{"formula": "Ca5LaCu16Al7", "sg": "Cm", "xc": "r2SCAN meta-GGA", "formation energy from the elements [eV atom⁻¹]": -0.23}
{"formula": "Al15ZrHfPa3Lu20C32", "sg": "Cm", "xc": "r2SCAN meta-GGA", "formation energy from the elements [eV atom⁻¹]": -0.56}
{"formula": "La3GeC", "sg": "Pnma", "xc": "r2SCAN meta-GGA", "formation energy from the elements [eV atom⁻¹]": -0.54}
{"formula": "PtNi3Mg2", "sg": "P63/mmc", "xc": "r2SCAN meta-GGA", "formation energy from the elements [eV atom⁻¹]": -0.35}
{"formula": "Ga3CuTe5", "sg": "P213", "xc": "r2SCAN+rVV10", "formation energy from the elements [eV atom⁻¹]": -0.31}
{"formula": "IrSbTe", "sg": "Pmn21", "xc": "r2SCAN+rVV10", "formation energy from the elements [eV atom⁻¹]": -0.47}
{"formula": "IrEr2Na3S6", "sg": "C2/m", "xc": "r2SCAN meta-GGA", "formation energy from the elements [eV atom⁻¹]": -1.65}
{"formula": "TcTi8Ca7O24", "sg": "Pm", "xc": "r2SCAN meta-GGA", "formation energy from the elements [eV atom⁻¹]": -3.27}